Calculated properties

Within LAK + defect scattering theory, B<sub>i</sub> in copper dialuminide (CuAl<sub>2</sub>) in I4/mcm, No. 140 (remark: not checked against measurements) is found to have an isotropic average of the dilute-limit defect resistivity per at.% of 6.42 μΩ cm per at.%.